Compound, Symmetry, Case, Functional, Remark, Result
SrHOI, Pnma, "(010) surface, 10.5 Å film", r2SCAN, -, γ_surf 0.49 J m⁻²
GaAl4AsSb4, R3m, "(11-20) surface, 6.4 Å film", HSE06, doubtful: it includes the strain energy of another functional's geometry, γ_surf 0.63 J m⁻²
(100) tetragonal MoRh4Pt4 surface, I4/mmm, 8.2 Å thick film, MACE-MPA-0 (machine-learned potential), -, γ_surf 2.20 J m⁻²
(100) orthorhombic ZnInNO surface, Pca21, 8.8 Å thick film, HSE06, -, mean nearest-neighbor separation 1.962 Å; vertical distance between the film's topmost and bottommost nuclei 6.996 Å; min. internuclear distance 1.874 Å
(110) tetragonal ScRh4 surface, I4/m, 8.6 Å thick film, r2SCAN, -, work function 4.73 eV
(100) tetragonal BaIn2Te4 surface, I422, 4.2 Å thick film, r2SCAN, -, γ_surf 0.21 J m⁻²
Mn2CoGe, F-43m, -, PBEsol+DMFT, -, largest persistent d-electron local moment in the paramagnet 3.313 μB; largest unscreened (instantaneous) d-shell local moment 3.518 μB
monoclinic HgC4N2H4Br2, C2/m, "neutral vacant bromine site (Va_Br), cell size N_atoms = 26", HSE06+D3, -, mean radial shift ⟨Δr⟩ of the defect's first neighbours (negative if inward) -0.031 Å; maximum host-atom displacement 0.499 Å
hexagonal Ti3Se4, P63/m, "nitrogen incorporated on the selenium sublattice (N_Se) (6-fold site), dopant: N, 6.25%", r2SCAN+SOC, -, density of states within about 0.4 eV of the Fermi energy 0.578 states/eV per atom
rhombohedral Be17Hf2, R-3m, "titanium incorporated on the hafnium sublattice (Ti_Hf), on 1 of 4 sublattice sites", r2SCAN+SOC, -, substitutional energy 0.38 eV
tetragonal EuCuOSe, P4/nmm, -, PBEsol, -, volume per atom 16.8 Å^3/atom
cubic ordered Ta0.5Nb0.5W, F-43m, "zirconium incorporated on the tantalum sublattice (Zr_Ta), dopant: Zr, 12.5%", r2SCAN-L, -, density of states within about 0.4 eV of the Fermi energy 0.786 states/eV per atom